First-principles data

GW (G₀W₀@r2SCAN) gives tetragonal ordered Hf0.25Zr0.5Ti0.25O2 [P-42m, #111] (+1% biaxial strain in the (100) plane, other dimensions held) a computed smallest direct gap of 5.316 eV.
TASK predicts that zinc-blende gallium mononitride [F-43m, #216] (at 4 GPa) has a computed smallest direct gap of 2.878 eV. Measurements on GaN (cubic, F-43m) at ambient pressure find a band gap of 3.3 eV.